Calculated properties

Task: estimate the r2SCAN result for ZrIrP (No. 62).
Answer: EFG Vzz (Zr) -4.86 ×10²¹ V/m², ηQ(Zr) 0.07, Zr quadrupolar coupling constant CQ (absolute value) 20.7 MHz, highest NQR transition frequency for Zr 6.19 MHz, EFG Vzz (P) 3.01 ×10²¹ V/m² and ηQ(P) 0.26

Task: estimate the r2SCAN result for Y8PtAs3Se4 (R-3m).
Answer: EFG Vzz (As) 1.26 ×10²¹ V/m², ηQ(As) 0.05, As quadrupolar coupling constant CQ (absolute value) 9.48 MHz and highest NQR transition frequency for As 4.74 MHz